At the PBEsol+DMFT level, Ti2Te (P63/mmc) shows a maximum PM-phase persistent d-shell moment of 0.143 Bohr magnetons, a maximum equal-time d-shell moment of 1.671 Bohr magnetons and a quasiparticle mass renormalization of 1.232.
At the PBEsol+DMFT level, Ti3Ir2Pt (P4/mmm) (biaxially strained by -1.2% in the (001) plane) shows a maximum PM-phase persistent d-shell moment of 0.228 Bohr magnetons, a maximum equal-time d-shell moment of 1.600 Bohr magnetons and a quasiparticle mass renormalization of 1.188.